Simulation summary

DFT-r2SCAN predicts that SrNi3Ge2 (P63/mmc) has a density of states within about 0.4 eV of the Fermi level of 0.522 states/eV per atom.
DFT-r2SCAN gives the point defect Ca_Mg (12-fold site) in SrMg6Zn4 (P-6m2) (sublattice concentration 1/18) a density of states within about 0.4 eV of the Fermi level of 0.377 states/eV per atom.
DFT-HSE06 gives the neutral point defect V_Ag in Ti2AgAl3 (R-3m) (24 atoms/cell) a density of states within about 0.4 eV of the Fermi level of 0.340 states/eV per atom and a spin polarisation near the Fermi level of -32.61 %.
DFT-HSE06 gives the neutral point defect V_Sn (next to 6 Mg and 6 Sn) in MgSn2 (R32) (24 atoms/cell) (remark: doubtful) a density of states within about 0.4 eV of the Fermi level of 0.429 states/eV per atom.